Calculated properties

Calculations on CuGaO2 (R3m) with revPBE yield a density of states within about 0.2 eV of the Fermi level of 0.342 states/eV per atom and a mean Fermi velocity of 1.832 10⁵ m/s. With DFT (PBEsol), we obtain for Hf3Mo3Sn2 (R32) (+2.4% biaxial (11-20) strain at constant perpendicular cell length) a density of states within about 0.2 eV of the Fermi level of 1.027 states/eV per atom, an energy relative to the unstrained cell of 21.96 meV/atom and a mean in-plane stress, positive in tension of 7.620 GPa. With DFT (PBE), we obtain for Ba2Cu2PSb (P-6m2) (+3% biaxial strain in the (0001) plane) (remark: doubtful) a density of states within about 0.2 eV of the Fermi level of 0.137 states/eV per atom. With PBE+D3(BJ), we obtain for Se4TaW (P-6m2) (under uniaxial strain of -0.75% in the [11-20] direction) a density of states within about 0.2 eV of the Fermi level of 0.417 states/eV per atom, an energy relative to the unstrained cell of 0.659 meV/atom and a uniaxial stress, positive in tension of -1.249 GPa. Calculations on FeSiV (F-43m) with DFT (PBEsol) yield a density of states within about 0.2 eV of the Fermi level of 1.380 states/eV per atom and a mean Fermi velocity of 2.234 10⁵ m/s. With r2SCAN+rVV10, we obtain for C3Si2Sn (Imm2) a density of states within about 0.2 eV of the Fermi level of 0.255 states/eV per atom. Calculations on NbO6Sr2W (P4/m) (pressurized to 8 GPa) with DFT (r2SCAN) yield a density of states within about 0.2 eV of the Fermi level of 0.234 states/eV per atom. Calculations on rock-salt TiN (Fm-3m) (+2% biaxial strain in the (001) plane, other dimensions held) with DFT (PBE) yield a density of states within about 0.2 eV of the Fermi level of 0.452 states/eV per atom, a mean Fermi velocity of 6.683 10⁵ m/s, an energy relative to the unstrained cell of 14.66 meV/atom and a mean in-plane stress, positive in tension of 12.56 GPa. Calculations on BiGaMn6 (P-6m2) (under uniaxial strain of -0.8% in the [0001] direction) with DFT (PBE) yield a density of states within about 0.2 eV of the Fermi level of 0.918 states/eV per atom, a spin polarisation near the Fermi level of -3.60 % and a largest spin moment on one atom of 1.921 μB. With DFT (PBEsol), we obtain for N2TiZr (P-6m2) (under biaxial strain of +0.75% in the (0001) plane) a density of states within about 0.2 eV of the Fermi level of 0.268 states/eV per atom, an energy relative to the unstrained cell of 2.018 meV/atom and a mean in-plane stress, positive in tension of 4.535 GPa. Calculations on Hf3N4Zr (C2/m) ([001] axis strained by +2%, remaining dimensions unchanged) with DFT (PBEsol) yield a density of states within about 0.2 eV of the Fermi level of 0.307 states/eV per atom and a uniaxial stress, positive in tension of 9.210 GPa. Calculations on GePt3RuSi3 (Pm) with revPBE yield a density of states within about 0.2 eV of the Fermi level of 0.218 states/eV per atom. Calculations on an ultrathin sheet of FeMnP2Se6 with DFT (PBEsol) (remark: doubtful: the run may have ended in a false, metastable or unconverged electronic or spin state) yield a density of states within about 0.2 eV of the Fermi level of 0.720 states/eV per atom and a spin polarisation near the Fermi level of -6.88 %. With revTPSS, we obtain for AlAs2B (Pmma) (remark: doubtful) a density of states within about 0.2 eV of the Fermi level of 0.044 states/eV per atom. With SCAN, we obtain for L12 Ni3Fe (Pm-3m) a density of states within about 0.2 eV of the Fermi level of 0.582 states/eV per atom, a spin polarisation near the Fermi level of -56.63 % and a largest spin moment on one atom of 3.200 μB. Measurements on Ni3Fe (Pm-3m) find an ordered moment of 2.97 μB (Cu3Au type, for Fe, ordered, neutron diffraction). Calculations on AsCdPRu (R3m) with DFT (PBE) yield a density of states within about 0.2 eV of the Fermi level of 0.713 states/eV per atom and a mean Fermi velocity of 4.142 10⁵ m/s. With DFT (PBEsol), we obtain for Cu7In3 (C2) (+1% uniaxial strain along [010]) a density of states within about 0.2 eV of the Fermi level of 0.260 states/eV per atom. Calculations on bcc Ag with DFT (PBEsol) (remark: doubtful) yield a density of states within about 0.2 eV of the Fermi level of 0.292 states/eV per atom. Calculations on CuS2Ta (P63mc) (under biaxial strain of -1.5% in the (0001) plane) with DFT (r2SCAN) yield a density of states within about 0.2 eV of the Fermi level of 0.023 states/eV per atom. Calculations on NbO6Pb2Zr (P4/mmm) with DFT (PBE) yield a density of states within about 0.2 eV of the Fermi level of 0.349 states/eV per atom. With DFT (r2SCAN), we obtain for TiNbCuAl5 (P4/mmm) (+2% biaxial strain in the (001) plane) a density of states within about 0.2 eV of the Fermi level of 0.766 states/eV per atom, an energy relative to the unstrained cell of 10.22 meV/atom and a mean in-plane stress, positive in tension of 5.167 GPa. Calculations on alpha-Ti (P63/mmc) with DFT (PBEsol) yield a density of states within about 0.2 eV of the Fermi level of 1.108 states/eV per atom and a mean Fermi velocity of 2.684 10⁵ m/s. With DFT (PBEsol), we obtain for MgAg2Al (Fm-3m) a density of states within about 0.2 eV of the Fermi level of 0.216 states/eV per atom and a mean Fermi velocity of 12.94 10⁵ m/s. Calculations on Pt2Ru3 (P-3m1) (keeping the Ru3Ni2 lattice) with DFT (PBE) yield a density of states within about 0.2 eV of the Fermi level of 1.123 states/eV per atom.